a tetragonal TiRhCoAl(110) slab (space group P4mm) (8.5 Å film) was studied in revPBE, where its workfunction equals 4.1 eV.
Within PBEsol, a L10 NiFe(101) slab (8.1 Å film) is found to have a workfunction of 5.0 eV.
Within PBEsol, a rhombohedral Mn₄Cu(101̄1) slab (space group R3̄m) (8.5 Å film) (remark: doubtful) is found to have a workfunction of 4.5 eV.
A (001)-cut slab of Ta (about 10 Å thick, with Au for the outermost Ta) was studied in PBEsol, where its workfunction equals 5.1 eV.
Within r²SCAN, a monoclinic Rh₂Cu₃Al₅(010) slab (space group Cm) (8.2 Å film) is found to have a workfunction of 4.6 eV.
a tetragonal HfSiSe(100) slab (space group P4/nmm) (5.3 Å film) was studied in r²SCAN, where its workfunction equals 4.8 eV.
an orthorhombic WTaSi₄(100) slab (space group Cmmm) (6.9 Å film) was studied in PBEsol, where its workfunction equals 4.3 eV.
Within r²SCAN, a (100)-cut slab of SiO₂ (about 8 Å thick, with Se for the outermost O) (remark: doubtful) is found to have a workfunction of 3.4 eV.
a tetragonal YScN₂(100) slab (space group P4/nmm) (5.0 Å film) was studied in PBE, where its workfunction equals 3.1 eV.
an orthorhombic Mn₂Ru₃(001) slab (space group Immm) (19.9 Å film) was studied in PBE (remark: not the ground state), where its workfunction equals 4.3 eV.
an orthorhombic Fe₃CoPdNi(010) slab (space group Amm2) (7.1 Å film) was studied in LDA, where its workfunction equals 5.0 eV.
The (110) surface of ZrS (space group P4/nmm) (7.7 Å film) was studied in RPBE, where its workfunction equals 2.8 eV.
an orthorhombic TiIrO₄(010) slab (space group Cmmm) (9.8 Å film) was studied in PW91, where its workfunction equals 6.1 eV.
Within r²SCAN, a hexagonal ordered WGe₀.₅Si₀.₅(112̄0) slab (space group P6̄m2) (9.4 Å film) is found to have a workfunction of 4.6 eV.
A (001)-cut slab of GdN (about 10 Å thick, with Ti for the outermost Gd) was studied in PBE, where its workfunction equals 3.6 eV.
Within rev-vdW-DF2, a sheet of GeSb2SeTe3 (space group R3m) (2 layers) (remark: doubtful) is found to have a workfunction of 5.2 eV.